{"formula": "HfZrO4", "sg": "Pc, monoclinic", "case": "Ag substituting for Hf (Ag(Hf)), polar orthorhombic phase, Hf and Zr in alternate (001) planes, charge 0, spin 1/2, about C1 symmetry, nucleus: Zr with 7 O at 2.09 to 2.26 Å, 2.09 Å from the atom with the most spin", "xc": "DD-PBE0 on HSE06 geometries", "remark": "not checked against measurements", "quadrupole coupling eQVzz/h of ⁹¹Zr [MHz]": -34.0}